DFT results

* Ca1 Co1 In1 Si1 V4 (P4/mbm): r²SCAN ΔEf 0.22 eV/atom
* Au3 S3 Y1 (P2/c): r2SCAN+rVV10 ΔEf -0.86 eV/atom
* Co1 Cr1 Cu1 H4 Ni1 (I-4m2): r²SCAN ΔEf 0.09 eV/atom
* Ca1 Ga2 O5 Pt1 (P2_1/m): r²SCAN ΔEf -1.89 eV/atom
* Na1 O6 Re1 Si1 (P2/c): r2SCAN+rVV10 ΔEf -2.31 eV/atom
* CsAgI2 (Cmc21): r²SCAN ΔEf -1.05 eV/atom
* O5 Sc1 Y1 Zr1 (P-1): r²SCAN ΔEf -3.81 eV/atom
* Mn1 Te2 Ti1 (P6_3/mmc): r2SCAN+rVV10 ΔEf -0.60 eV/atom